DFT results

Q: What does r²SCAN+rVV10//rev-vdW-DF2 give for the formation of SiH$_{3}$SiH$_{2}$* and H* from Si$_{2}$H$_{6}$* on the Co/Si-terminated CoSi(100) slab with Cl preadsorbed at an areal density of 8.5 nm⁻² (1.17 nm² cell) (remark: the same calculation in rev-vdW-DF2 missed its lab check on clean surfaces' barriers; the layer rearranges into a higher form than its reference, and a lower one may exist; the slab's lower magnetic state isn't used; it binds differently on the clean surface)?
A: The change in apparent activation energy relative to the clean surface, both measured from the gas phase is 3.12 eV.

Task: estimate the RPBE//rev-vdW-DF2 result for the decomposition of surface-bound SiCl$_{4}$ to surface-bound SiCl$_{3}$ and Cl on Si-terminated MnP-type RhSi(011) (b < a < c) bearing a Rh precoverage of 20.2 per nm² (1.58 nm² cell) (remark: the saddle is mainly another motion than the bond's breaking; it binds differently on the clean surface).
Answer: change in apparent activation energy relative to the clean surface, both measured from the gas phase -0.77 eV

Task: estimate the RPBE//rev-vdW-DF2 result for the reaction Co(EtCp)2* → Co(EtCp)* + (EtCp)* on Si-terminated CoSi2(111) precovered with 5.4 Cl per nm² (1.49 nm² cell) (remark: the saddle has no imaginary mode on a rigid slab; DFT didn't follow the whole path; the saddle is mainly another motion than the bond's breaking; the clean surface's value is doubtful).
Answer: change in apparent activation energy relative to the clean surface, both measured from the gas phase 0.45 eV

Q: What does rev-vdW-DF2 give for the reaction MoO2(acac)2* → MoO2(CH3C(O)CHC(CH2)O)(acac)* + H* on Mo(321) precovered with 5.4 Si per nm² (1.67 nm² cell, acac: acetylacetonate) (remark: this method missed its lab check on clean surfaces' barriers; the clean surface was searched harder than the layer; it binds differently on the clean surface)?
A: The change in apparent activation energy relative to the clean surface, both measured from the gas phase is 3.23 eV.

Task: estimate the r²SCAN+rVV10//rev-vdW-DF2 result for the reaction Ir(EtCp)(cod)* → Ir(cod)* + (EtCp)* on Ir(111) precovered with 3.7 CO per nm² (1.61 nm² cell, cod: 1,5-cyclooctadiene) (remark: the same calculation in rev-vdW-DF2 missed its lab check on clean surfaces' barriers; the barrier may be too high, as the path starts above the reactants' lowest state; DFT didn't follow the whole path; it binds differently on the clean surface; the clean surface's value is doubtful).
Answer: change in apparent activation energy relative to the clean surface, both measured from the gas phase 0.19 eV

Task: estimate the r²SCAN+rVV10//rev-vdW-DF2 result for the elementary step NH$_{3}$* ⟶ NH$_{2}$* + H* on a Ru(10$\bar{1}$5) surface precovered with trimethylenemethane, C(CH2)3, at 2.2 nm⁻² (1.35 nm² cell, tmm: trimethylenemethane) (remark: the same calculation in rev-vdW-DF2 missed its lab check on clean surfaces' barriers; the layer has a lower arrangement that the search missed; counts from the reactant's rearranged layer; the top may be too high, as its layer is in a higher form than the reactant's; the search may have missed a lower arrangement of the layer).
Answer: change in apparent activation energy relative to the clean surface, both measured from the gas phase 0.41 eV

Q: What does RPBE//rev-vdW-DF2 give for the reaction SiH3CH3* → CH3* + SiH3* on Si-terminated C54-TiSi2(111) precovered with 10.3 Cl per nm² (1.36 nm² cell) (remark: the layer has a lower arrangement that the search missed; the barrier may be too high, as the path starts above the reactants' lowest state; the surface itself rearranges; counts from the reactant's rearranged layer; the top may be too high, as its layer is in a higher form than the reactant's; may include a further rebuilding of the surface; it binds differently on the clean surface)?
A: The change in apparent activation energy relative to the clean surface, both measured from the gas phase is 3.17 eV.

Q: What does RPBE//rev-vdW-DF2 give for the reaction HCOOH* → COOH* + H* on Rh(111) precovered with 1.3 (Cp) per nm² (1.57 nm² cell) (remark: the clean surface's cell may differ in width; the clean surface's value is doubtful)?
A: The change in apparent activation energy relative to the clean surface, both measured from the gas phase is 0.04 eV.

Task: estimate the rev-vdW-DF2 result for WBr5* dissociation into WBr4* and Br* on the Si-terminated (112) surface of tetragonal WSi2 with 6.4 preadsorbed Cl atoms per nm² (periodic surface cell of 1.24 square nanometres) (remark: this method missed its lab check on clean surfaces' barriers; the layer has a lower arrangement that the search missed; the surface itself rearranges; the layer rearranges into a higher form than its reference, and a lower one may exist; may include a further rebuilding of the surface; it binds differently on the clean surface).
Answer: change in apparent activation energy relative to the clean surface, both measured from the gas phase 2.81 eV

Task: estimate the RPBE//rev-vdW-DF2 result for the reaction Ru(tmm)(CO)3* → Ru(CO)3* + tmm* on Al-terminated RuAl(100) precovered with 3.1 CH3CH(CH2)CH3 per nm² (1.61 nm² cell, tmm: trimethylenemethane) (remark: only an estimate, as no saddle converged; the clean surface's value is doubtful).
Answer: change in apparent activation energy relative to the clean surface, both measured from the gas phase 4.56 eV

Q: What does RPBE//rev-vdW-DF2 give for the reaction Ti(N(CH3)2)2Cl2* → Ti(N(CH3)2)Cl2* + N(CH3)2* on Al-terminated γ-TiAl(110) precovered with 5.8 C2H5 per nm² (1.37 nm² cell) (remark: the surface itself rearranges; may include the slab's own magnetism; the layer rearranges into a higher form than its reference, and a lower one may exist; may include a further rebuilding of the surface; only an estimate, as no saddle converged; it binds differently on the clean surface)?
A: The change in apparent activation energy relative to the clean surface, both measured from the gas phase is 4.69 eV.

Task: estimate the r²SCAN+rVV10//rev-vdW-DF2 result for the dissociation of CH$_{2}$N* into HCN* and H* on the Si-terminated Mo$_{3}$Si(110) surface precovered with 17.7 Si atoms/nm² (1.35 nm² cell) (remark: the same calculation in rev-vdW-DF2 missed its lab check on clean surfaces' barriers; the surface itself rearranges; the search may have missed a lower arrangement of the layer).
Answer: change in apparent activation energy relative to the clean surface, both measured from the gas phase 0.08 eV

Task: estimate the RPBE//rev-vdW-DF2 result for the reaction Ni(CH2CHCH2)2* → Ni(CH2CHCH2)* + CH2CHCH2* on Ni-terminated δ-Ni2Si(100) (axes b < a < c) precovered with 5.7 Cl per nm² (1.05 nm² cell) (remark: the saddle has no imaginary mode on a rigid slab; close to its periodic image, so may depend on the cell's size; it binds differently on the clean surface).
Answer: change in apparent activation energy relative to the clean surface, both measured from the gas phase 2.32 eV

Q: What does RPBE//rev-vdW-DF2 give for Si$_{3}$H$_{8}$* → SiH$_{3}$SiH$_{2}$* + SiH$_{3}$* on NbSi$_{2}$(10$\bar{1}$2) with Si termination and a CH$_{3}$O precoverage of 7.8 per nm² (1.53 nm² cell) (remark: the surface itself rearranges; only an estimate, as no saddle converged; it binds differently on the clean surface; the clean surface's value is doubtful)?
A: The change in apparent activation energy relative to the clean surface, both measured from the gas phase is 3.12 eV.

Task: estimate the rev-vdW-DF2 result for the surface reaction HF(a) → F(a) + H(a) over Si-terminated TaSi$_{2}$(10$\bar{1}$2) precovered by F at 19.6 per nm² (1.53 nm² cell) (remark: this method missed its lab check on clean surfaces' barriers; the layer has a lower arrangement that the search missed; the surface itself rearranges; counts from the reactant's rearranged layer; the top may be too high, as its layer is in a higher form than the reactant's; may include a further rebuilding of the surface; a lower path, on which other bonds change too, may exist; it binds differently on the clean surface).
Answer: change in apparent activation energy relative to the clean surface, both measured from the gas phase 1.64 eV

Task: estimate the r²SCAN+rVV10//rev-vdW-DF2 result for the reaction SiH4* → SiH3* + H* on Ni/Si-terminated NiSi(111) precovered with 1.7 CH2CHCH2 per nm² (1.16 nm² cell) (remark: the same calculation in rev-vdW-DF2 missed its lab check on clean surfaces' barriers; it binds differently on the clean surface; the clean surface's value is doubtful).
Answer: change in apparent activation energy relative to the clean surface, both measured from the gas phase -0.18 eV

Task: estimate the RPBE//rev-vdW-DF2 result for the reaction Al(CH3)3* → Al(CH3)2* + CH3* on Al-terminated θ-CuAl2(001) precovered with 3.8 (Cp) per nm² (1.83 nm² cell) (remark: the barrier may be far too high, as the path may not begin at the reactant's lowest pose; the surface itself rearranges; the layer rearranges into a higher form than its reference, and a lower one may exist; the search may have missed a lower arrangement of the layer; it binds differently on the clean surface; the clean surface's cell may differ in width).
Answer: change in apparent activation energy relative to the clean surface, both measured from the gas phase 2.16 eV

Task: estimate the optB88-vdW//rev-vdW-DF2 result for the reaction Al(CH3CH(CH2)CH3)3* → Al(CH3CH(CH2)CH3)2* + CH3CH(CH2)CH3* on Al/Ni-terminated NiAl(110) precovered with 1.2 iPr-dad per nm² (1.64 nm² cell, iPr-dad: 1,4-diisopropyl-1,4-diazabutadiene) (remark: the same calculation in rev-vdW-DF2 missed its lab check on clean surfaces' barriers; it binds differently on the clean surface).
Answer: change in apparent activation energy relative to the clean surface, both measured from the gas phase 0.33 eV

Task: estimate the r²SCAN+rVV10//rev-vdW-DF2 result for cleavage of SiH$_{2}$I$_{2}$* into SiHI$_{2}$* + H* on a tetragonal MoSi$_{2}$(112) slab terminated by Si and pre-covered by 4.0 PF$_{3}$ per nm² (1.24 nm² cell) (remark: the same calculation in rev-vdW-DF2 missed its lab check on clean surfaces' barriers; the layer has a lower arrangement that the search missed; the surface itself rearranges; the layer rearranges into a lower form than its reference; the search may have missed a lower arrangement of the layer; the clean surface was searched harder than the layer; only an estimate, as no saddle converged).
Answer: change in apparent activation energy relative to the clean surface, both measured from the gas phase 0.80 eV

Q: What does RPBE//rev-vdW-DF2 give for the dissociation of Ta(CH$_{3}$)$_{3}$Cl$_{2}$* into Ta(CH$_{2}$)(CH$_{3}$)$_{2}$Cl$_{2}$* and H* on the Al-terminated Al$_{3}$Ta(110) surface precovered with 17.2 Al atoms/nm² (1.4 nm² cell) (remark: the barrier may be too high, as the path starts above the reactants' lowest state; a lower path, on which other bonds change too, may exist; it binds differently on the clean surface)?
A: The change in apparent activation energy relative to the clean surface, both measured from the gas phase is 0.75 eV.